{"compound": "Hf1 O5 Y2", "space_group": "#62", "system": "temperature: 300 K", "method": "r2SCAN", "frequency below which heat is carried (50%) [cm-1]": 52, "frequency below which heat is carried (90%) [cm-1]": 159}
{"compound": "Mg1 O6 Y2 Zr1", "space_group": "#14", "system": "temperature: 300 K", "method": "r2SCAN", "frequency below which heat is carried (50%) [cm-1]": 64, "frequency below which heat is carried (90%) [cm-1]": 224}
{"compound": "SrGe(BO3)2", "space_group": "R-3", "system": "at 600 K", "method": "r2SCAN", "frequency below which heat is carried (50%) [cm-1]": 73, "frequency below which heat is carried (90%) [cm-1]": 231}
{"compound": "lithium hexatitanate (Li₂Ti₆O₁₃)", "space_group": "#12", "system": "temperature: 300 K", "method": "r2SCAN", "frequency below which heat is carried (50%) [cm-1]": 70, "frequency below which heat is carried (90%) [cm-1]": 265}
{"compound": "C1 Ho2 N2 O2", "space_group": "#164", "system": "temperature: 300 K", "method": "r2SCAN", "frequency below which heat is carried (50%) [cm-1]": 73, "frequency below which heat is carried (90%) [cm-1]": 165}
{"compound": "Cr3 Cu1 O8", "space_group": "#12", "system": "temperature: 300 K", "method": "r2SCAN+U", "frequency below which heat is carried (50%) [cm-1]": 77, "frequency below which heat is carried (90%) [cm-1]": 282}
{"compound": "Se4 V3", "space_group": "#12", "system": "temperature: 300 K", "method": "r2SCAN", "frequency below which heat is carried (50%) [cm-1]": 67, "frequency below which heat is carried (90%) [cm-1]": 148}
{"compound": "Al1 O5 Sr2 V1", "space_group": "#46", "system": "temperature: 300 K", "method": "r2SCAN+U", "frequency below which heat is carried (50%) [cm-1]": 61, "frequency below which heat is carried (90%) [cm-1]": 312}
{"compound": "Hg1 Mg3 O4", "space_group": "#65", "system": "temperature: 300 K", "method": "r2SCAN", "frequency below which heat is carried (50%) [cm-1]": 100, "frequency below which heat is carried (90%) [cm-1]": 370}
{"compound": "brannerite-type magnesium metavanadate", "space_group": "#12", "system": "temperature: 300 K", "method": "r2SCAN", "frequency below which heat is carried (50%) [cm-1]": 109, "frequency below which heat is carried (90%) [cm-1]": 542}
{"compound": "In2GeTe", "space_group": "I-42d", "system": "at 600 K", "method": "r2SCAN+rVV10", "frequency below which heat is carried (50%) [cm-1]": 28, "frequency below which heat is carried (90%) [cm-1]": 75}
{"compound": "Ba2 Fe1 La1 O6", "space_group": "#225", "system": "temperature: 600 K", "method": "r2SCAN+U", "frequency below which heat is carried (50%) [cm-1]": 97, "frequency below which heat is carried (90%) [cm-1]": 382}